Calculated properties

## gas-phase dissociative ionization e⁻ + ScCl3(NCMe) → ScCl2(NCMe) + Cl⁺ + 2 e⁻, NCMe: acetonitrile
ωB97M-V//ωB97X-D3(BJ) results
remark: not checked against measurements
thermochemical threshold at 0 K: 17.99 eV

## the gas-phase dissociative ionization e⁻ + POBr2 → PBr2 + O⁺ + 2 e⁻
B2GP-PLYP-D3(BJ)//ωB97X-D3(BJ) results
remark: not checked against measurements
thermochemical threshold at 0 K: 18.44 eV

## gas-phase ion-pair formation e⁻ + Ta(iPr)Cl4 → TaCl4⁻ + iPr⁺ + e⁻
ωB97M-V//ωB97X-D3(BJ) results
remark: not checked against measurements; a ground state's spin is unsure
thermochemical threshold at 0 K: 7.33 eV

## electron-impact fragmentation of ReF4 gas into the cation ReF3⁺ and the atomic anion F⁻
B2GP-PLYP-D3(BJ)//ωB97X-D3(BJ) results
remark: not checked against measurements
thermochemical threshold at 0 K: 10.17 eV

## gas-phase dissociative electron attachment e⁻ + GaCl2(StBu) → GaCl(StBu)⁻ + Cl
r²SCAN-D4//ωB97X-D3(BJ) results
remark: not checked against measurements
thermochemical threshold at 0 K: 1.72 eV

## gas-phase dissociative electron attachment e⁻ + AlCl(OMe) → Al(OMe) + Cl⁻
B2GP-PLYP-D3(BJ)//ωB97X-D3(BJ) results
remark: not checked against measurements
thermochemical threshold at 0 K: -0.53 eV

## gas-phase dissociative ionization e⁻ + GaCl(OiPr) → Ga(OiPr) + Cl⁺ + 2 e⁻
r²SCAN-D4//ωB97X-D3(BJ) results
remark: not checked against measurements
thermochemical threshold at 0 K: 15.42 eV

## gas-phase DEA channel Co(CO)(NO)(PH3) + e⁻ → Co(CO)(NO)⁻ + PH3
PBE0-D3(BJ)//ωB97X-D3(BJ) results
remark: not checked against measurements
thermochemical threshold at 0 K: -0.34 eV